Calculated properties

Compound, Theory, Energy relative to the starting structure [eV]
"Ge: germanium with 1 O, 2 P and 1 H added, and 2 Ge removed, in charge state +1, structure 7e85d5", r2SCAN, -0.10